{"formula": "SrSnF₆(0 0 1)", "sg": "Fm3̄m", "case": "d_slab = 8.7 Å", "xc": "PBEsol", "electron affinity (EA) [eV]": 3.9}